Calculated properties

[ωB97M-V/SMD//B3LYP-D4] hydrolytic cleavage of the silicon–nitrogen bond of the SiCN model compound SiF3-NHCH3 by H2O in an aqueous medium, 3 further explicit waters, in pure water, associative path (remark: this method missed its lab check): electronic energy of the fourth transition state relative to the separated reactants (Si-N breaks) = -59.8 kJ/mol, electronic energy of the product complex relative to the separated reactants = -156.3 kJ/mol